Simulation summary

When ordered Ta0.5Nb0.5C in C2/m, #12 is calculated with MACE-MPA-0 (machine-learned potential) (remark: without LO-TO splitting), the highest phonon wavenumber at q = 0 (without LO–TO splitting) is 680 1/cm.

We ran r²SCAN on Ba2ScSbO6 in P4/mmm, #123 (ordered P4/mmm structure with 33% unlike-atom pairs) and found that its energy relative to the ordered Fm-3m structure is 89.92 meV atom⁻¹.